Simulation summary

Task: estimate the HSE06 result for ordered CdS$_{0.25}$Se$_{0.25}$Te$_{0.5}$ (space group No. 8).
Answer: mean Cd-site bond distance (CN = 4) 2.728 angstrom

Q: What does CHGNet 0.3.0 (machine-learned potential) give for antiperovskite Ni$_3$ZnC (under biaxial strain of +0.8% in the (001) plane)?
A: The ΔE vs. the undeformed cell is 1.326 meV/atom and the mean biaxial stress (tension positive) is 2.367 GPa.